Simulation summary

Calculations on a C atom (in a molecule with no bond to the surface; bonded to 2 H and 2 C) of intact adsorbed EtCOOH on dimerized Si(100) (2×1) fully covered by OH/H pairs, one per dimer, with the OH groups in line along one side of the row (surface coverage 0.85 nm⁻²) with r2SCAN ΔSCF on r2SCAN+rVV10 geometries (remark: the surface is metastable, as it has a lower form; at best metastable, as a reacted form is lower) yield a C 1s BE (vs. E$_{vac}$ of the adsorbate-free surface, one-point calibration to experiment) of 290.21 eV.